compound & case & theory & remark & adsorbed-product state energy with respect to the isolated reactants [eV] \\
\hline
bare TiN(100) slab & reaction [C3H7O]* + MoO2Cl2 → Cl* + [C3H7O]MoO2Cl at a full inhibitor layer of isopropanol (bound by iPrOH → C3H7O* + ½ H2; 5.0 per nm²), cell footprint 1.78 nm² & optB88-vdW//r²SCAN+rVV10 & not checked against measurements; in the adsorbed product the ligand only bridges to the surface & 0.20 \\
bare ruthenium(0001) & reaction Ru(tmm)(CO)3 → Ru(tmm)(CO)2* + CO* (Ru(tmm)(CO)3 = tricarbonyl(trimethylenemethane)ruthenium) at a full inhibitor layer of butyl(dimethylamino)dimethylsilane (bound by SiMe2(nBu)(NMe2) → SiC8H20N* + ½ H2; 1.9 per nm²), cell footprint 1.57 nm² & r²SCAN+rVV10 & not checked against measurements; the inhibitors move aside, over an unknown barrier & -3.53 \\